Calculated properties

- Ca2Au3Ga5 in Ibam: r2SCAN calculated VBM–CBM gap 0.00 eV
- ordered AuI0.75Cl0.25 in Cmm2, #35: r2SCAN+rVV10 calculated lowest direct bandgap 1.69 eV, calculated SOC-corrected band gap 1.31 eV
- GaRu3Sc2 in R-3m, #166: r2SCAN EFG tensor eigenvalue Vzz for Sc -0.87 ×10²¹ V/m², EFG asymmetry parameter η at the Sc site 0.00, Sc quadrupolar coupling magnitude 4.60 MHz, highest Sc NQR frequency 0.987 MHz, EFG tensor eigenvalue Vzz for Ru -7.38 ×10²¹ V/m², EFG asymmetry parameter η at the Ru site 0.71
- CuNaPaS3 in Cmcm, #63: HSE06 calculated VBM–CBM gap 2.02 eV
- CaMnTi2O6 in P42mc: r2SCAN+U electron effective mass mn* (density of states) 1.4 m_0, effective density of states in the conduction band at room temperature 4.1e+19 cm^-3, separation between the lowest conduction band and the next one of the same spin 0.05 eV, effective hole mass 3.9 m_0, m*_DOS,h 4.1 m_0, effective density of states at the valence band edge at room temperature 2.1e+20 cm^-3
- AgSr2Zn7 in P-4m2, #115: r2SCAN orbital-resolved DOS at EF for Sr 4d (eV⁻¹ per Sr atom) 0.95, orbital-resolved DOS at EF for Ag 4d (eV⁻¹ per Ag atom) 0.038, orbital-resolved DOS at EF for Zn 3d (eV⁻¹ per Zn atom) 0.007
- NiPdSn4 in P4/mmm, #123: r2SCAN N(EF) with SOC 0.37 per eV per atom
- ZrNbO4 in Cmmm: HSE06 calculated VBM–CBM gap 1.34 eV